Computed values

An isolated sheet of monoclinic Hf₃S₃Se₂Te (space group Cm, #8) (1 layer) was studied in r2SCAN+D3(BJ), where its E_f equals -1.54 eV/atom.

tetragonal TiPd₅Cu₂ intermetallic (space group I4/mmm, #139) was studied in PBEsol, where its E_f equals -0.40 eV/atom.